Simulation summary

| Compound | Symmetry | Case | Method | Result | experiment |
|---|---|---|---|---|---|
| CsCl-type InRh | Pm-3m | - | PET-MAD-S 1.6 (machine-learned potential) | ΔHf -0.52 eV/atom | - |
| CaF2-type PtGa2 | - | - | r²SCAN | density 10.63 g/cm³; mean nearest-neighbour (NN) spacing 2.570 Å; a 5.934 Å; Ga-site bond length averaged over the 4 nearest neighbours 2.570 Å | a = 5.92 Å (fluorite, 298 K) |
| OsFeSb3As | Pm | - | SevenNet-l3i5 (machine-learned potential) | G_VRH 44.03 GPa; Hill-averaged Young's modulus 116.8 GPa | - |
| Te6O11Br2 | Cmcm | [001]–[010] shear strain: +3% | PBE | directional harmonic mean hole mass ⟨1/mh*⟩⁻¹ 1.246 mₑ; strain energy 0.775 meV atom⁻¹; shear stress 0.470 GPa | - |